Relaxed structures from a DFT study of P substituting for Sc at the coincidence interface of Al3Sc(111) with Si-terminated 3C-SiC(111)

They can include metastable forms and reference structures, such as a clean host or a free molecule. Learned potentials proposed many of the starting structures, and made any amorphous part.

A periodic cell (Al72C52PSc23Si52), relaxed in r2SCAN with the first 42 atoms held:
200
Lattice="11.5584 0 0 -5.7792 10.0099 0 -5.7792 3.3366 24.418" pbc="T T T"
Si -1.353 5.386 20.948
Si -3.546 7.731 20.938
Si -0.467 8.432 20.938
Si -5.741 10.021 20.948
Si -2.613 10.748 20.938
Si 0.468 11.504 20.948
Si 0.934 3.042 20.951
Si 4.047 3.822 20.981
Si -4.425 4.646 20.951
Si 1.764 6.127 20.981
Si -6.657 6.952 20.981
Si 2.645 9.213 20.951
Si -7.988 12.307 20.989
C -3.136 5.917 21.523
C -0.034 6.62 21.521
C -5.331 8.262 21.521
C -2.209 8.97 21.458
C 0.899 9.693 21.523
C -4.389 11.3 21.523
C -1.26 12.028 21.521
C -0.912 3.6 21.637
C 2.263 4.311 21.634
C -6.189 5.163 21.634
C 3.079 7.427 21.634
C -7.508 10.533 21.637
C -9.764 12.778 21.637
Sc -5.177 3.928 23.545
Al -2.055 3.921 23.535
Sc 0.688 4.052 23.545
Al -0.542 6.639 23.52
Al -5.061 8.692 23.52
Sc -7.916 8.92 23.545
Al -6.658 11.362 23.535
Al -9.471 11.628 23.535
Al -1.023 11.58 23.52
Al 3.391 4.073 23.639
Al -6.547 6.259 23.639
Al -3.393 6.317 23.55
Al 2.309 6.569 23.639
Al 0.681 9.271 23.55
Al -3.914 11.323 23.55
Sc -2.209 8.97 23.655
Al -0.745 1.418 1.53
Al 2.144 1.412 1.467
Al 5.041 1.483 1.46
Al 7.857 1.468 1.529
Sc 0.726 3.883 1.468
Al -2.181 4.004 1.531
Al 3.622 3.964 1.528
Sc 6.508 4.045 1.468
Al -0.76 6.435 1.459
Al 2.099 6.422 1.528
Al -3.619 6.508 1.466
Al 4.989 6.513 1.527
Al -5.129 8.981 1.458
Sc -2.209 8.97 1.503
Al 0.627 8.981 1.467
Sc 3.477 8.971 1.467
Sc 3.582 2.284 3.838
Sc 9.35 2.296 3.842
Sc 0.663 7.296 3.837
Sc 6.464 7.318 3.837
Al 0.687 2.281 3.859
Al 6.464 2.306 3.87
Al -0.759 4.79 3.869
Al 2.136 4.789 3.874
Al 5.016 4.813 3.875
Al 7.914 4.812 3.858
Al -2.21 7.297 3.867
Al 3.557 7.296 3.875
Al -3.658 9.807 3.869
Al -0.76 9.806 3.866
Al 2.109 9.805 3.859
Al 5.003 9.802 3.87
Al -0.767 3.142 6.219
Al 2.13 3.135 6.224
Al 5.015 3.113 6.233
Al 7.894 3.123 6.218
Al 0.663 5.64 6.23
Al 6.451 5.634 6.226
Al -3.662 8.148 6.246
Al -0.774 8.123 6.242
Al 2.126 8.127 6.224
Al 5.028 8.144 6.229
Al -2.196 10.635 6.244
Al 3.579 10.631 6.217
Sc -2.236 5.643 6.253
Sc 3.568 5.632 6.29
Sc 0.684 10.611 6.254
Sc -5.079 10.654 6.252
Al 5.086 1.421 8.644
Al 7.988 1.422 8.612
Al -0.777 1.55 8.607
Al -2.284 3.909 8.611
Al 3.588 3.943 8.646
Sc 6.407 3.928 8.559
Sc 0.675 4.024 8.555
Al -0.837 6.423 8.643
Al 2.096 6.458 8.645
Al 5.02 6.492 8.646
Sc 3.624 8.939 8.557
Sc -2.213 8.968 8.616
Al -5.101 9.052 8.642
Al 2.178 1.518 8.652
Al -3.732 6.484 8.65
Al 0.7 8.893 8.653
Al 6.818 2.174 10.931
Al -1.045 4.552 10.928
Al -6.622 10.172 10.927
Al 0.757 2.471 10.972
Al -3.847 4.78 10.972
Al 2.21 4.788 10.957
Al 4.976 4.882 10.959
Al 3.513 7.224 10.957
Al -2.4 7.278 10.98
Al 2.232 9.643 10.97
Al -0.654 9.65 10.98
Al -3.58 9.978 10.98
Sc 3.853 2.274 11.088
Sc 0.518 7.066 11.085
Sc -5.224 7.558 11.085
P -2.201 2.298 11.347
Si 0.887 3.017 13.435
Si 4.012 3.874 13.421
Si -4.38 4.616 13.435
Si -1.282 5.357 13.417
Si 1.826 6.132 13.42
Si 4.874 6.894 13.421
Si -3.46 7.643 13.411
Si -0.435 8.55 13.411
Si 2.646 9.267 13.434
Si -5.8 9.973 13.418
Si -2.733 10.716 13.412
Si 0.457 11.578 13.418
Si -2.208 2.297 13.563
C 4.419 2.042 13.971
C 0.036 6.694 13.972
C -5.302 8.164 13.972
C 7.571 2.824 14.108
C -0.862 3.574 14.108
C 2.23 4.341 14.052
C 5.36 5.118 14.053
C -3.047 5.878 14.078
C 3.122 7.44 14.052
C -2.209 8.97 14.059
C 0.887 9.79 14.078
C -7.555 10.502 14.107
C -4.467 11.241 14.078
Si 0.027 6.682 15.92
Si -5.308 8.178 15.921
Si -2.209 8.97 15.948
Si -1.345 12.05 15.92
Si -3.996 2.81 15.983
Si -0.87 3.588 15.983
Si 2.232 4.354 15.951
Si 5.348 5.114 15.951
Si -3.076 5.881 15.959
Si 3.132 7.433 15.951
Si 0.901 9.763 15.959
Si -7.539 10.502 15.983
Si -4.45 11.266 15.96
C 2.668 2.556 16.545
C -4.871 6.391 16.546
C -1.751 7.176 16.54
C 1.356 7.954 16.545
C -3.992 9.47 16.54
C -0.884 10.264 16.54
C 5.774 3.314 16.553
C -2.655 4.088 16.581
C 0.461 4.886 16.553
C 3.571 5.633 16.559
C -7.08 8.701 16.553
C 2.242 11.024 16.581
C -6.213 11.798 16.581
Si -1.765 7.175 18.44
Si -3.985 9.483 18.44
Si -0.876 10.252 18.439
Si 2.684 2.555 18.451
Si 5.783 3.307 18.456
Si -2.657 4.087 18.466
Si 0.45 4.881 18.456
Si 3.571 5.634 18.462
Si -4.878 6.405 18.451
Si 1.348 7.941 18.451
Si -7.079 8.713 18.456
Si 2.245 11.023 18.466
Si -6.213 11.8 18.466
C -3.551 7.685 19.03
C -0.424 8.45 19.03
C -2.65 10.776 19.03
C 0.894 3.088 19.06
C 4.017 3.841 19.075
C -4.445 4.588 19.06
C -1.338 5.372 19.051
C 1.795 6.144 19.075
C -6.658 6.917 19.075
C 2.705 9.224 19.06
C -5.761 10.015 19.051
C 0.473 11.524 19.051
C -7.988 12.307 19.091

A periodic cell (Al72C52PSc23Si52), relaxed in r2SCAN with the first 42 atoms held:
200
Lattice="11.5584 0 0 -5.7792 10.0099 0 -5.7792 3.3366 24.418" pbc="T T T"
Si -1.353 5.386 20.948
Si -3.546 7.731 20.938
Si -0.467 8.432 20.938
Si -5.741 10.021 20.948
Si -2.613 10.748 20.938
Si 0.468 11.504 20.948
Si 0.934 3.042 20.951
Si 4.047 3.822 20.981
Si -4.425 4.646 20.951
Si 1.764 6.127 20.981
Si -6.657 6.952 20.981
Si 2.645 9.213 20.951
Si -7.988 12.307 20.989
C -3.136 5.917 21.523
C -0.034 6.62 21.521
C -5.331 8.262 21.521
C -2.209 8.97 21.458
C 0.899 9.693 21.523
C -4.389 11.3 21.523
C -1.26 12.028 21.521
C -0.912 3.6 21.637
C 2.263 4.311 21.634
C -6.189 5.163 21.634
C 3.079 7.427 21.634
C -7.508 10.533 21.637
C -9.764 12.778 21.637
Sc -5.177 3.928 23.545
Al -2.055 3.921 23.535
Sc 0.688 4.052 23.545
Al -0.542 6.639 23.52
Al -5.061 8.692 23.52
Sc -7.916 8.92 23.545
Al -6.658 11.362 23.535
Al -9.471 11.628 23.535
Al -1.023 11.58 23.52
Al 3.391 4.073 23.639
Al -6.547 6.259 23.639
Al -3.393 6.317 23.55
Al 2.309 6.569 23.639
Al 0.681 9.271 23.55
Al -3.914 11.323 23.55
Sc -2.209 8.97 23.655
Al 5.017 1.458 1.45
Sc 3.448 8.945 1.449
Al -5.154 8.951 1.442
Al -0.768 1.393 1.516
Al 2.122 1.386 1.454
Al 7.83 1.441 1.519
Sc 0.703 3.858 1.462
Al 3.6 3.937 1.51
Al -2.202 3.98 1.522
Sc 6.489 4.019 1.458
Al -0.784 6.412 1.455
Al 2.071 6.396 1.512
Al -3.642 6.483 1.458
Al 4.965 6.486 1.516
Sc -2.232 8.943 1.49
Al 0.601 8.952 1.456
Al 0.641 2.232 3.841
Sc 3.534 2.236 3.816
Sc 9.302 2.244 3.813
Al 6.415 2.256 3.847
Al 2.088 4.739 3.843
Al 4.977 4.763 3.848
Al 7.866 4.764 3.842
Al -2.255 7.245 3.848
Sc 0.617 7.243 3.825
Al 3.512 7.247 3.841
Sc 6.422 7.268 3.813
Al 4.958 9.747 3.836
Al -3.702 9.755 3.846
Al -0.808 9.754 3.848
Al 2.056 9.756 3.831
Al -0.804 4.739 3.855
Al -0.838 3.06 6.18
Al 2.058 3.068 6.201
Al 4.932 3.051 6.209
Al 7.824 3.057 6.174
Sc -2.303 5.569 6.239
Al 0.593 5.553 6.208
Sc 3.487 5.554 6.211
Al 6.372 5.554 6.203
Al 2.054 8.049 6.193
Al -3.731 8.061 6.22
Al -0.849 8.053 6.218
Al 4.948 8.058 6.178
Sc 0.606 10.545 6.237
Sc -5.149 10.568 6.223
Al -2.276 10.566 6.211
Al 3.508 10.559 6.159
Al 7.827 1.323 8.528
Al -0.8 1.366 8.523
Al -2.332 3.849 8.533
Sc 6.353 3.798 8.545
Sc 0.547 3.902 8.544
Sc 3.509 8.918 8.472
Al 4.931 1.342 8.62
Al 2.07 1.41 8.623
Al 3.47 3.919 8.622
Al -0.927 6.366 8.647
Al 2.005 6.37 8.582
Al 4.957 6.413 8.568
Al -5.161 8.839 8.639
Al 0.576 8.821 8.64
Sc -2.305 8.88 8.561
Al -3.825 6.349 8.687
Sc -2.252 2.081 10.746
Al 3.168 7.208 10.814
Al 6.453 2.029 10.921
Al -1.053 4.647 10.937
Al 1.988 4.702 10.921
Al 4.931 4.68 10.921
Al -6.458 9.557 10.931
Sc 3.58 2.238 11.031
Al 0.602 2.328 10.993
Al -3.839 4.593 10.962
Al -2.686 7.267 10.975
Al -0.826 9.612 10.964
Al 2.11 9.596 10.969
Al -3.703 9.823 10.97
Sc 0.387 7.058 11.136
P 5.385 6.998 11.41
Si -2.175 2.339 13.422
Si 0.92 3.053 13.439
Si 4.056 3.897 13.434
Si -4.361 4.635 13.446
Si -1.254 5.392 13.421
Si 1.877 6.171 13.421
Si -3.472 7.702 13.427
Si -0.426 8.591 13.432
Si 2.697 9.298 13.441
Si -2.698 10.74 13.439
Si 0.497 11.622 13.436
Si -5.779 9.994 13.469
Si 4.988 6.944 13.582
C 4.45 2.069 14
C 2.271 4.377 14.049
C 0.072 6.737 13.954
C 7.597 2.86 14.106
C -0.824 3.618 14.093
C 5.399 5.141 14.098
C -3.027 5.913 14.065
C 3.183 7.466 14.058
C -5.251 8.226 14.105
C -2.189 9.002 14.087
C 0.917 9.821 14.067
C -7.525 10.532 14.108
C -4.44 11.275 14.086
Si 0.051 6.706 15.918
Si -1.323 12.073 15.938
Si -3.965 2.834 15.972
Si -0.851 3.611 15.964
Si 2.257 4.382 15.954
Si 5.377 5.125 15.983
Si -3.059 5.905 15.956
Si 3.159 7.459 15.964
Si -5.274 8.226 15.987
Si -2.189 8.998 15.969
Si 0.925 9.789 15.958
Si -7.521 10.534 15.977
Si -4.429 11.296 15.974
C -1.73 7.196 16.54
C 1.377 7.976 16.545
C 2.688 2.583 16.556
C 5.798 3.329 16.571
C -2.633 4.111 16.576
C 0.482 4.91 16.55
C 3.593 5.655 16.572
C -4.847 6.412 16.571
C -7.065 8.731 16.579
C -3.961 9.51 16.579
C -0.86 10.284 16.551
C 2.261 11.047 16.58
C -6.195 11.825 16.581
Si -1.752 7.186 18.441
Si -0.86 10.265 18.446
Si 2.696 2.572 18.458
Si 5.798 3.316 18.463
Si -2.643 4.1 18.461
Si 0.461 4.895 18.453
Si 3.583 5.648 18.47
Si -4.862 6.415 18.464
Si 1.359 7.955 18.452
Si -7.072 8.73 18.466
Si -3.967 9.506 18.46
Si 2.256 11.037 18.464
Si -6.203 11.816 18.465
C -3.538 7.698 19.037
C -0.414 8.46 19.033
C -2.635 10.793 19.041
C 0.904 3.101 19.063
C 4.028 3.853 19.082
C -4.432 4.596 19.067
C -1.327 5.382 19.052
C 1.804 6.155 19.079
C -6.648 6.928 19.083
C 2.711 9.237 19.066
C -5.751 10.03 19.059
C 0.485 11.533 19.058
C -7.978 12.318 19.091

A periodic cell (Al72C52PSc23Si52), relaxed in r2SCAN with the first 42 atoms held:
200
Lattice="11.5584 0 0 -5.7792 10.0099 0 -5.7792 3.3366 24.418" pbc="T T T"
Si -1.353 5.386 20.948
Si -3.546 7.731 20.938
Si -0.467 8.432 20.938
Si -5.741 10.021 20.948
Si -2.613 10.748 20.938
Si 0.468 11.504 20.948
Si 0.934 3.042 20.951
Si 4.047 3.822 20.981
Si -4.425 4.646 20.951
Si 1.764 6.127 20.981
Si -6.657 6.952 20.981
Si 2.645 9.213 20.951
Si -7.988 12.307 20.989
C -3.136 5.917 21.523
C -0.034 6.62 21.521
C -5.331 8.262 21.521
C -2.209 8.97 21.458
C 0.899 9.693 21.523
C -4.389 11.3 21.523
C -1.26 12.028 21.521
C -0.912 3.6 21.637
C 2.263 4.311 21.634
C -6.189 5.163 21.634
C 3.079 7.427 21.634
C -7.508 10.533 21.637
C -9.764 12.778 21.637
Sc -5.177 3.928 23.545
Al -2.055 3.921 23.535
Sc 0.688 4.052 23.545
Al -0.542 6.639 23.52
Al -5.061 8.692 23.52
Sc -7.916 8.92 23.545
Al -6.658 11.362 23.535
Al -9.471 11.628 23.535
Al -1.023 11.58 23.52
Al 3.391 4.073 23.639
Al -6.547 6.259 23.639
Al -3.393 6.317 23.55
Al 2.309 6.569 23.639
Al 0.681 9.271 23.55
Al -3.914 11.323 23.55
Sc -2.209 8.97 23.655
Al 5.044 1.495 1.449
Al -0.749 6.446 1.447
Al -0.734 1.423 1.517
Al 2.153 1.422 1.461
Al 7.86 1.477 1.514
Sc 0.735 3.89 1.464
Al -2.175 4.016 1.515
Al 3.631 3.977 1.526
Sc 6.513 4.055 1.472
Al 2.109 6.43 1.525
Al -3.616 6.517 1.457
Al 4.996 6.518 1.522
Al -5.122 8.986 1.452
Sc -2.203 8.979 1.493
Al 0.635 8.986 1.458
Sc 3.485 8.978 1.465
Al 0.708 2.299 3.844
Sc 3.598 2.303 3.822
Sc 9.369 2.31 3.787
Al -0.74 4.805 3.847
Al 7.929 4.829 3.847
Al -2.2 7.317 3.845
Sc 0.678 7.315 3.832
Sc 6.478 7.326 3.824
Al -0.753 9.827 3.845
Al 2.127 9.822 3.841
Al 6.477 2.325 3.861
Al 2.157 4.804 3.868
Al 5.032 4.827 3.89
Al 3.576 7.31 3.872
Al -3.648 9.825 3.853
Al 5.018 9.81 3.856
Al -0.751 3.167 6.162
Al 2.167 3.17 6.225
Al 7.889 3.167 6.18
Sc -2.193 5.698 6.201
Al 0.694 5.658 6.227
Al -3.644 8.169 6.219
Al -0.754 8.16 6.221
Al 2.153 8.154 6.227
Al 5.042 8.151 6.23
Sc 0.682 10.62 6.21
Sc -5.066 10.679 6.241
Al -2.183 10.675 6.218
Al 3.592 10.665 6.161
Al 5.078 3.164 6.296
Al 6.476 5.607 6.304
Sc 3.583 5.664 6.271
Al 7.9 1.416 8.447
Al -2.178 4.069 8.436
Al -0.736 1.531 8.507
Al 2.171 1.541 8.643
Al 5.055 1.541 8.604
Sc 0.67 4.04 8.585
Al 3.668 3.988 8.633
Al -3.713 6.514 8.606
Al -0.792 6.515 8.609
Al 2.161 6.494 8.625
Al 5.076 6.463 8.641
Al -5.067 9.05 8.625
Sc -2.208 9.015 8.556
Al 0.702 8.979 8.637
Sc 3.639 9.014 8.578
P 7.189 3.574 9.345
Sc -2.255 2.381 10.674
Al 5.113 4.742 10.901
Al -0.886 4.865 10.948
Al -2.296 7.341 10.926
Al -0.711 9.718 10.931
Al -6.469 10.018 10.931
Al 6.446 1.995 11.018
Al 0.665 2.481 11.001
Al 2.188 4.86 10.994
Sc 0.667 7.255 10.985
Al 3.631 7.299 10.963
Al 2.256 9.771 10.996
Al -3.594 9.942 10.958
Sc 3.657 2.306 11.082
Al -3.652 4.956 11.143
Sc -5.134 7.503 11.063
Si -2.217 2.285 13.394
Si 3.988 3.873 13.432
Si 1.797 6.127 13.437
Si 4.864 6.887 13.426
Si -3.475 7.637 13.426
Si -0.442 8.517 13.422
Si 2.643 9.244 13.447
Si -5.815 9.958 13.435
Si -2.739 10.709 13.426
Si 0.882 3.021 13.457
Si -4.406 4.575 13.478
Si -1.275 5.343 13.453
Si 0.444 11.57 13.479
C 4.398 2.037 13.997
C 0.021 6.685 14.023
C -5.31 8.15 13.985
C 7.557 2.805 14.119
C -0.866 3.563 14.103
C 2.218 4.341 14.075
C 5.343 5.111 14.056
C -3.056 5.866 14.08
C 3.11 7.422 14.062
C -2.216 8.958 14.059
C 0.875 9.77 14.084
C -7.565 10.484 14.092
C -4.478 11.229 14.079
Si 0.02 6.674 15.947
Si -5.316 8.168 15.93
Si -1.359 12.048 15.936
Si -3.995 2.798 15.982
Si -0.882 3.573 15.972
Si 2.219 4.351 15.967
Si 5.336 5.105 15.958
Si -3.084 5.87 15.967
Si 3.126 7.424 15.96
Si -2.215 8.962 15.954
Si 0.895 9.751 15.968
Si -7.549 10.5 15.964
Si -4.461 11.259 15.963
C -3.998 9.463 16.543
C -0.892 10.257 16.545
C 2.655 2.55 16.556
C 5.766 3.308 16.56
C -2.661 4.08 16.583
C 0.45 4.876 16.567
C 3.564 5.627 16.57
C -4.879 6.381 16.551
C -1.762 7.17 16.551
C 1.353 7.947 16.561
C -7.087 8.695 16.556
C 2.237 11.014 16.581
C -6.222 11.789 16.579
Si -1.772 7.171 18.446
Si -3.99 9.48 18.442
Si -0.88 10.248 18.443
Si 2.677 2.55 18.457
Si 5.779 3.303 18.458
Si -2.66 4.082 18.466
Si 0.443 4.874 18.461
Si 3.567 5.63 18.469
Si -4.883 6.399 18.455
Si 1.346 7.938 18.459
Si -7.083 8.71 18.455
Si 2.242 11.018 18.465
Si -6.219 11.795 18.463
C -3.557 7.682 19.034
C -0.428 8.446 19.034
C -2.654 10.772 19.033
C 0.888 3.083 19.065
C 4.013 3.837 19.08
C -4.448 4.584 19.063
C -1.343 5.368 19.056
C 1.791 6.139 19.081
C -6.661 6.913 19.079
C 2.703 9.222 19.064
C -5.764 10.012 19.053
C 0.47 11.52 19.053
C -7.991 12.303 19.092

A periodic cell (Al72C52PSc23Si52), relaxed in r2SCAN with the first 42 atoms held:
200
Lattice="11.5584 0 0 -5.7792 10.0099 0 -5.7792 3.3366 24.418" pbc="T T T"
Si -1.353 5.386 20.948
Si -3.546 7.731 20.938
Si -0.467 8.432 20.938
Si -5.741 10.021 20.948
Si -2.613 10.748 20.938
Si 0.468 11.504 20.948
Si 0.934 3.042 20.951
Si 4.047 3.822 20.981
Si -4.425 4.646 20.951
Si 1.764 6.127 20.981
Si -6.657 6.952 20.981
Si 2.645 9.213 20.951
Si -7.988 12.307 20.989
C -3.136 5.917 21.523
C -0.034 6.62 21.521
C -5.331 8.262 21.521
C -2.209 8.97 21.458
C 0.899 9.693 21.523
C -4.389 11.3 21.523
C -1.26 12.028 21.521
C -0.912 3.6 21.637
C 2.263 4.311 21.634
C -6.189 5.163 21.634
C 3.079 7.427 21.634
C -7.508 10.533 21.637
C -9.764 12.778 21.637
Sc -5.177 3.928 23.545
Al -2.055 3.921 23.535
Sc 0.688 4.052 23.545
Al -0.542 6.639 23.52
Al -5.061 8.692 23.52
Sc -7.916 8.92 23.545
Al -6.658 11.362 23.535
Al -9.471 11.628 23.535
Al -1.023 11.58 23.52
Al 3.391 4.073 23.639
Al -6.547 6.259 23.639
Al -3.393 6.317 23.55
Al 2.309 6.569 23.639
Al 0.681 9.271 23.55
Al -3.914 11.323 23.55
Sc -2.209 8.97 23.655
Al -0.757 6.448 1.447
Al -0.74 1.427 1.524
Al 2.149 1.422 1.464
Al 5.041 1.495 1.451
Al 7.864 1.48 1.52
Sc 0.732 3.892 1.465
Al -2.176 4.013 1.521
Al 3.627 3.974 1.524
Sc 6.511 4.057 1.464
Al 2.107 6.431 1.516
Al -3.617 6.523 1.458
Al 4.995 6.525 1.52
Al -5.122 8.992 1.457
Sc -2.206 8.982 1.501
Al 0.629 8.991 1.453
Sc 3.483 8.981 1.463
Sc 3.589 2.301 3.825
Sc 9.358 2.321 3.826
Al 7.915 4.838 3.841
Sc 0.677 7.312 3.796
Sc 6.477 7.339 3.827
Al 2.119 9.821 3.842
Al 0.702 2.299 3.85
Al 6.464 2.33 3.852
Al -0.744 4.813 3.85
Al 2.144 4.806 3.865
Al 5.021 4.834 3.869
Al -2.196 7.319 3.854
Al 3.569 7.318 3.865
Al -3.644 9.824 3.877
Al -0.753 9.823 3.854
Al 5.019 9.819 3.86
Al 5.009 3.144 6.228
Al -0.747 3.18 6.194
Al 2.136 3.163 6.226
Al 7.891 3.159 6.189
Sc -2.231 5.66 6.21
Al 0.678 5.691 6.208
Al 6.453 5.662 6.223
Al -0.783 8.18 6.218
Al 2.14 8.16 6.189
Al 5.048 8.168 6.227
Sc -5.074 10.678 6.239
Sc 0.699 10.664 6.209
Al 3.592 10.66 6.188
Sc 3.572 5.665 6.27
Al -3.598 8.186 6.307
Al -2.187 10.624 6.294
Al -0.703 1.527 8.517
Al 7.903 1.462 8.515
Al -2.264 4.045 8.527
Al -0.853 6.528 8.54
Al 0.747 9.002 8.542
Al 4.976 1.397 8.623
Al 2.182 1.517 8.648
Sc 6.422 3.943 8.562
Al 3.566 3.996 8.635
Sc 0.646 4.08 8.581
Al -3.716 6.528 8.623
Al 2.127 6.527 8.612
Al 5.024 6.499 8.64
Al -4.987 9.026 8.637
Sc 3.646 9.019 8.566
P -1.558 8.714 9.405
Sc -2.19 2.349 10.686
Al 6.562 2.219 10.925
Al -0.913 4.857 10.943
Al -3.53 9.916 10.88
Al -6.445 9.988 10.921
Al 0.7 2.492 10.992
Al -3.788 4.753 10.976
Al 4.979 4.845 10.975
Al 2.128 4.918 10.967
Sc 0.606 7.316 10.959
Al 3.585 7.336 10.957
Al 2.279 9.807 10.99
Sc 3.689 2.353 11.085
Al -2.361 7.159 11.067
Sc -5.165 7.443 11.09
Al -0.499 9.906 11.172
Si -2.211 2.285 13.39
Si 0.882 3.021 13.449
Si 4.005 3.874 13.447
Si -4.395 4.599 13.443
Si 1.792 6.125 13.431
Si 4.862 6.884 13.434
Si -0.445 8.505 13.436
Si 2.65 9.247 13.445
Si -5.811 9.961 13.423
Si -2.735 10.705 13.421
Si 0.447 11.578 13.45
Si -1.278 5.332 13.458
Si -3.463 7.633 13.45
C 4.403 2.036 13.989
C 0.023 6.675 14.03
C -5.303 8.147 13.975
C 7.559 2.814 14.097
C -0.861 3.56 14.109
C 2.225 4.34 14.066
C 5.349 5.114 14.066
C -3.052 5.86 14.085
C 3.108 7.421 14.057
C -2.219 8.961 14.073
C 0.882 9.773 14.083
C -7.557 10.482 14.092
C -4.473 11.229 14.07
Si 0.022 6.669 15.949
Si -5.314 8.166 15.929
Si -1.356 12.046 15.934
Si -3.994 2.799 15.967
Si -0.878 3.571 15.974
Si 2.223 4.35 15.963
Si 5.341 5.105 15.963
Si -3.081 5.867 15.97
Si 3.126 7.422 15.958
Si -2.216 8.964 15.963
Si 0.899 9.755 15.966
Si -7.545 10.499 15.962
Si -4.459 11.258 15.96
C -3.999 9.464 16.545
C -0.888 10.257 16.546
C 2.658 2.549 16.553
C 5.769 3.306 16.557
C -2.66 4.077 16.581
C 0.454 4.873 16.569
C 3.565 5.626 16.57
C -4.875 6.381 16.553
C -1.76 7.169 16.553
C 1.354 7.947 16.558
C -7.085 8.693 16.552
C 2.24 11.017 16.577
C -6.219 11.787 16.578
Si -1.77 7.17 18.447
Si -3.99 9.48 18.443
Si -0.877 10.248 18.444
Si 2.678 2.55 18.455
Si 5.781 3.302 18.456
Si -2.66 4.08 18.465
Si 0.446 4.873 18.461
Si 3.568 5.629 18.468
Si -4.881 6.4 18.456
Si 1.347 7.938 18.458
Si -7.082 8.709 18.454
Si 2.244 11.02 18.462
Si -6.217 11.794 18.463
C -3.555 7.682 19.035
C -0.426 8.446 19.034
C -2.653 10.772 19.032
C 0.89 3.082 19.065
C 4.015 3.836 19.079
C -4.447 4.584 19.063
C -1.341 5.366 19.055
C 1.792 6.139 19.081
C -6.66 6.913 19.079
C 2.703 9.222 19.062
C -5.764 10.011 19.053
C 0.472 11.52 19.052
C -7.99 12.302 19.091
